DFT-r2SCAN predicts that a K(i) center in quartz (silicon(IV) oxide) [P3_221] (in the lowest form on its migration path) (remark: depends on the cell's size; not checked against measurements) has a minimum principal component of the elastic dipole tensor, charge state +1, Fermi level at the valence band maximum (positive for expansion) of 3.9 eV, an intermediate principal double-force moment of the defect (elastic dipole, positive = expansive), charge +1, Fermi level at the top of the valence band of 6.4 eV and a largest principal value of the elastic dipole tensor in charge state +1 with the Fermi level at the VBM (positive for lattice expansion) of 11.9 eV.
PBE0-D3(BJ)//ωB97X-D3(BJ) gives the gas-phase dissociative electron attachment e⁻ + PMe2 → PMe⁻ + CH3 (remark: not checked against measurements) a thermochemical reaction threshold ΔE(0 K) of 2.34 eV.
DD-r2SCAN predicts that a nearest-neighbor O(i)–O(i) pair in bixbyite diindium trioxide [Ia-3] (in its lowest form at each charge) (remark: the pair may not be bound; not checked against measurements) has a relaxation volume (charge state +2, electron reservoir at the VBM) of 17.3 Å³, a relaxation volume in charge state +2 with the Fermi level at the conduction band minimum of 28.6 Å³, a minimum dE_f/dε over defect orientations for biaxial tensile strain in the (001) plane, q = +2, EF at the VBM of -251 meV/%, a (dE_f/dε_∥)_max over orientations, (001) biaxial strain, tension positive, q = +2, EF = E_VBM of -113 meV/%, a rate of change of the formation energy with uniaxial-stress tensile strain along [110], q = +2, Fermi energy at the valence band edge, lowest value over orientations of -131 meV/% and a max. dE_f/dε over orientations (uniaxial stress ∥ [110], tensile ε > 0, q = +2, EF = E_VBM) of -5 meV/%.
DFT-r2SCAN predicts that a Zn atom (bonded to 4 O; 3.15 Å from the defect) at interstitial H (charge -1; as H on metal; nearest metals In at 1.9 Å, In at 2.0 Å, Zn at 2.5 Å, Ga at 2.7 Å and Zn at 3.1 Å) in amorphous In-Ga-Zn oxide (In:Ga:Zn = 2:2:1) (remark: such values missed their lab check; a learned potential made the glass; usually not the lowest form at this charge; includes a lasting rearrangement of the glass) has a C_Q(⁶⁷Zn) of 20.2 MHz and a quadrupolar asymmetry of 0.71.
r2SCAN on r2SCAN+rVV10 geometries gives reacted GeF4 (split into F3Ge (on Cu) and F (on Cu)) on bare Cu(111) (coverage 1.14 per nm²) (remark: other products may be lower) a work function with the adsorbate present of 5.96 eV.
rev-vdW-DF2 gives the reaction Al(N(CH3)2)2F* → Al(N(CH3)2)2* + F* on Al-terminated Al3Ta(110) an Al-F bond length in the transition state (breaking bond) of 3.14 Å, a ν‡ (magnitude of the imaginary frequency, fixed slab) of 120 cm-1 and a ΔZPE‡ (forward) of -0.03 eV.
r2SCAN+rVV10 predicts that wurtzite Al0.67Sc0.33N containing 2.08 at.% yttrium relative to total cations (stress-free, one quasi-random Al31Sc16YN48 cell) (remark: this method missed its lab check) has a basal-plane high-frequency permittivity ε∞,11, 3 ∥ c of 5.04 and an ion-clamped dielectric constant parallel to c of 5.26.
RPBE//rev-vdW-DF2 gives the reaction SiCl* → Cl* + Si* on Si-terminated C49-TiSi2(021) (axes a < c < b) (remark: not checked against measurements) a reaction energy at infinite separation of the adsorbed species of 0.05 eV.
optB88-vdW//r2SCAN+rVV10 predicts that the reaction benzaldehyde → C7H5O* + H* (by C-H scission) on Mo (110), bare (1.12 nm² cell) (remark: r2SCAN+rVV10 missed its lab check on barriers) has an activation barrier relative to the adsorbed state of 0.70 eV and a ΔE‡ relative to the separated reactants of -3.24 eV.
PBE0-D3(BJ)//ωB97X-D3(BJ) gives the gas-phase dissociative ionization e⁻ + MoO2Cl2(OMe2) → MoO2Cl(OMe2)⁺ + Cl + 2 e⁻ (remark: not checked against measurements) a thermochemical reaction threshold ΔE(0 K) of 10.67 eV.
RPBE on r2SCAN+rVV10 geometries predicts that Zn adatom on a free-standing 1H-WS2 monolayer containing a single top-layer S vacancy (remark: not checked against measurements) has a top-to-bottom penetration barrier (Eb) from the as-landed adsorbed state of 5.60 eV and a crossing barrier from the lower face to the upper face, with the landed adatom as initial state of 5.97 eV.
harmonic transition-state theory on r2SCAN+rVV10//rev-vdW-DF2 gives the reaction SiH3SiH2* → SiH3* + SiH2* on Si-terminated CoSi2(111) (remark: the same calculation in rev-vdW-DF2 missed its lab check on barriers; a bond is so stretched that an adsorbate may be little more than its pieces; no saddle was found on the path) a log10 of the forward rate constant in s⁻¹ at 200 °C of 12.5, a log10 of the forward rate constant in s⁻¹ at 300 °C of 12.7 and a log10 of the forward rate constant in s⁻¹ at 400 °C of 12.8.